First-principles data

## rutile tin dioxide (P4_2/mnm), -1.5% biaxial strain in the (001) plane
PBEsol results
relative change in the (001) interplanar spacing: 1.134 %